Simulation summary

r²SCAN+rVV10 run on OH-containing amorphous SiO2 (OH/Si molar ratio 1/6, cell composition Si36O75H6), reaction Si-OH + HF → Si-F + H2O of one molecule with one Si-OH bond, reaction at Si in 4-fold O coordination, cleaving a representative 1.61 Å bond to O that links 1 H and 1 Si at an angle of 124° (remark: this method missed its lab check on reaction energies; the glass is a bond-switching model) finished: ΔE_rxn (vs. free molecule + empty glass, by-product removed to the gas phase, negative = favourable) = -0.29 eV